First-principles data

When a Ga atom (bonded to 4 O at 1.82 to 1.88 Å) (the 2nd highest in coupling of 3 such) in low-density a-InGaZnO4 (ρ = 4.75 g/cm³) (sample 2, generated by quenching, no defect introduced) is calculated with r2SCAN with semicore states (remark: such values missed their lab check; a learned potential made the glass), the NQCC C_Q for Ga-71 is 13.4 MHz.